| Crystal | Space group | System | Theory | Remark | log₁₀ D (D in m²/s) at 100 °C | log₁₀ D (D in m²/s) at 400 °C | log₁₀ D (D in m²/s) at 800 °C | Activation energy for diffusion from the Arrhenius slope at 400 °C [eV] | log10 of the diffusion pre-exponential factor D0 (m²/s) at 400 °C |
|---|---|---|---|---|---|---|---|---|---|
| WC | P-6m2 | O migration by the interstitial mechanism, in the fastest direction, nearly isotropic | r²SCAN + harmonic transition-state theory | not checked against measurements; a lower path may have been missed; most of the impurity would be trapped at vacancies, so a measured diffusivity would be lower | -44.2 | -26.9 | -18.9 | 2.88 | -5.3 |